First-principles data

Task: estimate the r2SCAN result for Hg3ZnSeSTe2 [P3m1] (superlattice, 3/3 stacking).
Answer: spectral reflectance at 589 nm 29.23 %, 589 nm refractive index 3.231, Im(ñ) at 589 nm 0.601, 193 nm refractive index 1.812 and Im(ñ) at 193 nm 1.978

Q: What does vdW-DF give for ZrI2Cl [Ama2] (remark: doubtful: it includes the strain energy of another functional's geometry)?
A: The heat of formation is -1.59 eV per atom.

Task: estimate the AM05 result for WCo4Pt [F-43m].
Answer: theoretical bandgap energy 0.00 eV

Task: estimate the r2SCAN result for rocksalt cadmium selenide.
Answer: density of electronic states g(E) within roughly 0.4 eV on either side of the Fermi level 0.258 states/eV per atom